Formula	Space group	Theory	Result
orthorhombic SmOs2B2	Fddd	r2SCAN	worst-axis resistivity scaling figure of merit ρ0 × λ 46.7 ×10⁻¹⁶ Ω m²
Ca2AuGe	P21/m	r2SCAN	intensity reflection coefficient at 450 nm 46 %; intensity reflection coefficient at 550 nm 54 %; intensity reflection coefficient at 633 nm 55 %; intensity reflection coefficient at 650 nm 56 %